Crystal  Space group  Case  Method  Remark  Result
filled skutterudite LaP₁₂Ru₄  -  r²SCAN geometry  LAK + Boltzmann transport with a constant relaxation time  the same calculation in r2SCAN missed its lab check on Hall coefficients for a constant mean free path  ordinary weak-field Hall coefficient at 295 K (negative if electron-like) 1.59 ×10⁻¹⁰ m³/C
hexagonal GaN  -  sodium substitutional on gallium, spin state with total moment 1 μB for defect charge -1 and 0 μB for defect charge -2  HSE06  such values missed their lab check  relaxation energy (charge -1, from the geometry of charge -2) 0.50 eV; Huang Rhys factor (charge -1, from the geometry of charge -2) 12; effective phonon energy (charge -1, along the -1/-2 configuration coordinate) 35 meV; relaxation energy (charge -2, from the geometry of charge -1) 0.62 eV; Huang Rhys factor (charge -2, from the geometry of charge -1) 14; effective phonon energy (charge -2, along the -1/-2 configuration coordinate) 40 meV
the gas-phase reaction V(O)Me3 → V(O)Me2 + Me  -  -  PBE0-D3(BJ)  -  V-C distance to the leaving ligand in the reactant 2.003 Å; total Wiberg-Mayer bond order to the leaving ligand 0.88; relaxed force constant of the bond that breaks 219 N/m; Bader charge on the leaving ligand in the reactant -0.38 e; electronic dissociation energy to unrelaxed fragments 275 kJ/mol
orthorhombic Hf₀.₅Zr₀.₅O₂(100)/amorphous SiO₂ stack  -  Hf atom (bonded to 6 O at 2.04 to 2.30 Å; 0.9 Å into the orthorhombic Hf0.5Zr0.5O2 from the interface) in a stack  r²SCAN ΔSCF on HSE06 geometries  atoms' shifts narrowly missed their lab check; one small model of the interface; the alloy is an ordered stand-in; the frozen core made Hf's shifts 21% too large in test molecules  core-level Hf 4f binding-energy shift (relative to the mean line inside the orthorhombic Hf0.5Zr0.5O2) 0.56 eV
a-Si₃N₄  -  reaction Si-N + HF → Si-F + H-N of one molecule with one Si-N bond, for cleavage of one 1.63 Å bond selected for a low transition-state energy, where the attacked Si has 4 N neighbors and the departing N has 2 Si neighbors, with an Si–N–Si angle of 113°  PBE0-D3(BJ) on r²SCAN+rVV10 geometries  a learned potential made the glass; the molecule splits at another bond first; the attacked bond doesn't fully break  computed gap of the cell at Γ (in the product) 4.88 eV
silicon nitride wet-etch step in which H2O cleaves the Si-N bond of the model cluster Si(NH₂)₃-NHSiF₃ in aqueous solution  -  in neat water with 3 additional explicit waters, associative route  PBE0-D3(BJ)/SMD//B3LYP-D4  this method missed its lab check; in ωB97M-V/SMD it lies below a neighboring minimum, so is no barrier from that side  Gibbs energy of the second transition state relative to the separated reactants (2 H transfers, 25 °C) 60.9 kJ/mol
amorphous InGaZnO4 of low density (5.24 g/cm³)  -  O atom (bonded to 3 In and 1 Ga at 1.91 to 2.23 Å), defect-free, quenched sample 8  HSE06 on r²SCAN geometries  such values missed their lab check; a learned potential made the glass  quadrupole coupling C_Q of ¹⁷O -1.95 MHz
V_O in a-Ga-Zn-O (Ga:Zn = 1:5)  -  EF at the CBM, referenced to ½O₂  DD-PBE0  a learned potential made the glass; not checked against measurements  standard deviation over sites of the formation energy (charge +2) 0.74 eV; standard deviation over sites of the formation energy (charge 0) 0.31 eV
amorphous In-Ga-Zn oxide (In:Ga:Zn = 4:2:3)  -  O atom (bonded to 2 In and 1 Ga; 3.27 Å from the defect) at an O vacancy holding two H (charge 0; as two H on metals; the missing O was bonded to 4 In; nearest metals In at 2.1 Å, In at 2.2 Å, In at 2.6 Å, In at 2.6 Å and In at 3.3 Å)  HSE06 on r²SCAN geometries  such values missed their lab check; a learned potential made the glass  quadrupole coupling C_Q of ¹⁷O 4.41 MHz
hcp Ru  P63/mmc  Ti on Ru's site next to a vacancy of Ru, in the lowest form on its migration path  r2SCAN  a rival form or path lies close; the same calculation in PBEsol missed its lab check  lowest principal value of the elastic dipole (positive if it expands the crystal) -5.9 eV; middle principal value of the elastic dipole (positive if it expands the crystal) -5.3 eV; highest principal value of the elastic dipole (positive if it expands the crystal) -2.1 eV
dissociation of adsorbed SiH₂Cl into adsorbed SiHCl and H on Cu(111)  -  -  rev-vdW-DF2  not checked against measurements  reaction energy (each species adsorbed separately) 0.07 eV
entrance-channel complex of the gas-phase GaF₃ + CH₃ → GaF₂ + CH₃F abstraction  -  2S+1 = 2  ωB97X-D3(BJ)  -  Ga-F distance (bond that the reaction breaks) 1.75 Å; Ga-F Mayer bond order (bond that the reaction breaks) 1.00; C-F distance (bond that the reaction forms) 3.07 Å; C-F Mayer bond order (bond that the reaction forms) 0.00
Cl at the Σ17 (530)[001] STGB in bcc Mo  -  area per solute atom of 0.87 nm²  r2SCAN  not checked against measurements  free-surface segregation energy from a substitutional site in bulk Mo (negative if bound) (solute left where the cleavage finds it) -6.13 eV
layered hexagonal (held flat) GaN with Sc on 41.7% of the cation sites  -  clamped to the wurtzite phase's (0001) plane at -3% biaxial strain, one quasi-random Ga28Sc20N48 cell  HSE06 on r²SCAN+rVV10 geometries  not checked against measurements  highest filled level relative to the wurtzite film's (aligned at the anions) 0.63 eV; lowest empty level relative to the wurtzite film's (aligned at the anions) 0.00 eV
the aqueous cleavage of the Sn-O bond of Sn(OH)3-OZn(OH)(H2O)2 (a cluster model of an oxide of In, Ga, Zn or Sn, such as IGZO or ITO) by HCl  -  3 further explicit waters, etchant at 1 mol/L, its parts already together, a path on which the metal first binds the new group  LC-ωPBE-D3(BJ)/SMD//B3LYP-D4  this method missed its lab check; the change with temperature is unreliable; the metal has fewer neighbors than in many solids, so may react far more easily than its film; the metal may hold too few waters; ωB97M-V's barriers on metals are below measured ones; forms with a further bridge, which can be much lower, were left out  log10 of the Eyring rate per bond in s⁻¹ (80 °C, 1 mol/L of preassociated etchant) 3.3
rock salt-type GaN:Ca,Ta (8.33% Ca, 4.17% Ta, relative to all cations)  -  unstressed, disorder represented by a single Ga₄₂Ca₄Ta₂N₄₈ quasirandom cell  PBEsol  not checked against measurements  lattice constant a 4.297 Å
InAs  P63mc  I1 stacking fault on (0001), repeated every 53 Å  HSE06 on r²SCAN geometries  a shift away from the gap comes only from the repetition  computed band gap narrowing 0.003 eV; valence band edge relative to the perfect crystal's -0.003 eV; conduction band edge relative to the perfect crystal's -0.006 eV
adsorbate-free W(110)  -  Al atom (in C4H10AlO; bonded to O and C, and to 2 W of the surface) of reacted AlMe2(OiPr) (split into C4H10AlO (on W) and CH3 (on W)), areal coverage of 0.88 per square nanometer  r²SCAN ΔSCF on r²SCAN+rVV10 geometries  not checked against measurements; other products may be lower  core-level Al 2p3/2 binding-energy shift (relative to Al bonded to O and 2 C in gaseous AlMe2(OiPr), after adding the adsorbate-free surface's work function) -1.94 eV; initial-state part of the Al 2p3/2 shift (relative to Al bonded to O and 2 C in gaseous AlMe2(OiPr), after adding the adsorbate-free surface's work function) 1.34 eV; final-state (screening) part of the Al 2p3/2 shift (relative to Al bonded to O and 2 C in gaseous AlMe2(OiPr), after adding the adsorbate-free surface's work function) -3.28 eV
methylated a-SiO₂ slab modeling SiOCH, bearing 2.8 Si-CH₃ groups and 1.4 OH groups per nm²  -  reaction O-H* + Ru(dmbd)(CO)3 → O-Ru(CO)3(dmbd·H)* (Ru(dmbd)(CO)3 = tricarbonyl(2,3-dimethylbutadiene)ruthenium) at a full inhibitor layer of acetic acid (bound by AcOH + OH* → C2H3O2* + H2O; 0.7 per nm²), 1.45 nm² periodic slab model  r²SCAN+rVV10  not checked against measurements; an unconfirmed saddle; one patch of a glass that a learned potential made; the slab may have a lower form  transition-state energy (relative to the separated reactants) 1.82 eV; activation barrier (from the adsorbed state) 2.42 eV; shift of the transition-state energy by the inhibitor (inhibited less uninhibited surface, each at its best site) 1.29 eV
amorphous In-Ga-Zn oxide (In:Ga:Zn = 2:3:1)  -  metal with the most spin at an O vacancy holding one H (charge 0; with one electron trapped on metals)  HSE06 on r²SCAN geometries  not checked against measurements; a learned potential made the glass; this method's Ga and In couplings were 30 to 70% too small in two measured radicals; the isotropic part lacks core polarization; such forms are almost never the stable ones; some sites may ionize in a larger cell  isotropic ⁶⁹Ga hyperfine coupling (highest of 4 sites where that is Ga) 3450 MHz; scatter (1σ) of the isotropic ⁶⁹Ga hyperfine coupling (over 4 sites where that is Ga) 929 MHz
the gas-phase dissociation Sn(SiCl3)Cl3⁻ → Sn(SiCl3)Cl2 + Cl⁻  -  -  ωB97M-V//ωB97X-D3(BJ)  not checked against measurements  dissociation energy at 0 K 2.38 eV
gas-phase ion-pair formation e⁻ + GeMe3(iPr) → GeMe2(iPr)⁺ + CH3⁻ + e⁻  -  -  PBE0-D3(BJ)//ωB97X-D3(BJ)  not checked against measurements  thermochemical threshold energy at 0 K 9.56 eV
sapphire (Al₂O₃)  -  ruthenium interstitial, M_tot = 1 μ_B at q = +3, M_tot = 0 μ_B at q = +2, metastable state at q = +3  DD-r²SCAN  -  transition level above valence band (+3/+2) 2.76 eV; transition level below conduction band (+3/+2) 7.39 eV
Au  Fm-3m  free-standing 1.19 nm thick (111) film, 5 atomic layers, 300 K, current along [10-1]  PBEsol on rescaled r²SCAN geometries  not checked against measurements  ballistic conductance per width 14.3 G₀/nm; ballistic conductance per cross-sectional area 0.937 ×10¹⁵ S/m²; ratio to the bulk's ballistic conductance per area 1.02; ratio to the bulk's conductivity (at the same constant relaxation time) 0.970
S₆SnTa₃  P6₃/mcm  r²SCAN geometry  LAK  -  mean Fermi velocity 4.38 ×10⁵ m/s
rearranged form of bare C54-TiSi2(001)  -  removal of one surface atom as Ti(g), 1.57 nm² cell  RPBE//r²SCAN+rVV10  not checked against measurements; an upper bound  removal energy (at the easiest site found, with any ligands taken from the surface) 6.46 eV
a free-standing (111) film of 5 cation layers cut from polar orthorhombic (Pca21) HfO2  -  polar axis c, with 1 HF taken up on each face per 45 Å² cell  r²SCAN+rVV10  not checked against measurements; includes the effect of the field from its faces' net charge  excess energy per surface area (mean of both faces, relative to the crystal and free HF at 0 K) 0.939 J/m²; energy relative to the bulk monoclinic (P21/c) phase and free HF at 0 K 308.0 meV per cation; energy change from the bare film (per HF taken up, negative if favorable) -2.311 eV
amorphous In-Ga-Zn oxide (In:Ga:Zn = 1:1:4)  -  O atom (bonded to 1 In, 1 Ga and 2 Zn; to 1 Ga and 3 Zn without the defect; 2.83 Å from the defect) at an O vacancy (charge 0; the missing O was bonded to 2 Ga and 1 Zn; nearest metals Ga at 1.4 Å, Ga at 1.6 Å, Zn at 1.7 Å, Ga at 3.1 Å and Ga at 3.5 Å)  r2SCAN  not checked against measurements; a learned potential made the glass; with the core hole its sign may differ  initial-state O 1s binding-energy shift (relative to its element's mean in the defect-free film) -0.04 eV; initial-state O 1s binding-energy shift (relative to the same atom without the defect) 0.05 eV
amorphous HfOF₂  -  reaction Hf(CH3)4* → Hf vacancy + Hf(CH3)4(g) at a top Hf atom (originally bonded to 6 F), in-plane supercell area: 1.39 nm2  r²SCAN+rVV10  not checked against measurements; one site of one small amorphous model  desorption energy of the etch product 2.56 eV
the aqueous oxidation of the Ge-Ge bond of Ge(GeH3)(OH)2-GeH3 (a cluster model of germanium) by peracetic acid with HF  -  3 further explicit waters, etchant at 1 mol/L, its parts already together, multistep oxidation  PBE0-D3(BJ)/SMD//B3LYP-D4  this method missed its lab check; B3LYP-D4 and ωB97M-V disagree, so the saddle may be misplaced; ωB97M-V's barriers for Ge and SiGe are far above those from measured etch rates  Gibbs energy barrier at 25 °C (largest rise from the reactants or any minimum reached first) 74.0 kJ/mol; log10 of the Eyring rate per bond in s⁻¹ (25 °C, 1 mol/L of preassociated etchant) -0.2
clean TiN(100)  -  bis(ethylbenzene)molybdenum adsorbed on a full inhibitor layer of pyridine (bound by pyridine → C5H4N* + ½ H2; 4.5 per nm²), 1.78 nm² periodic slab model  optB88-vdW//r²SCAN+rVV10  not checked against measurements; a structure isn't fully relaxed; its electronic state is in doubt  molecular adsorption energy (negative if bound) -0.88 eV
amorphous Ta2O5 with 4.7 OH per nm²  -  HfCl4 adsorbed on a full inhibitor layer of butylphosphonic acid (bound by BuPO3H2 + OH* → PC4H10O3* + H2O; 4.7 per nm²), less one molecule per cell,, 1.27 nm² cell  transition-state theory on rev-vdW-DF2//r²SCAN+rVV10  not checked against measurements; one patch of a glass that a learned potential made; the reference layer relaxed to a lower form; the slab has a lower form; with estimated vibrations  Arrhenius activation energy of molecular desorption (250 °C) 1.36 eV; log10 of the rate constant of molecular desorption in s⁻¹ (150 °C) 1.3; log10 of the rate constant of molecular desorption in s⁻¹ (250 °C) 4.4; log10 of the rate constant of molecular desorption in s⁻¹ (350 °C) 6.5